Calculations on a defect pair of a gallium substitutional on aluminum and a titanium substitutional on aluminum in w-aluminium nitride (charge 0, spin 1/2, about C1 symmetry, nucleus: Al with 4 N at 1.87 to 1.90 Å, 3.15 Å from the atom with the most spin) with DFT-HSE06 (remark: the isotropic part lacks core polarization) yield an aluminum-27 A-tensor principal value closest to zero of 11.9 MHz, a ²⁷Al principal hyperfine constant Aii (middle in magnitude) of 12.3 MHz and a largest-magnitude principal value of the ²⁷Al hyperfine tensor of 15.5 MHz. With DFT-HSE06, we obtain for a rhodium interstitial in sapphire (aluminium oxide) (charge +1, spin 1, about S6 symmetry, nucleus: Al with 6 O at 1.83 to 2.06 Å, 2.84 Å from the atom with the most spin, mean of 6 alike) (remark: the isotropic part lacks core polarization) an aluminum-27 A-tensor principal value closest to zero of -0.25 MHz, a ²⁷Al principal hyperfine constant Aii (middle in magnitude) of -2.19 MHz and a largest-magnitude principal value of the ²⁷Al hyperfine tensor of -2.32 MHz.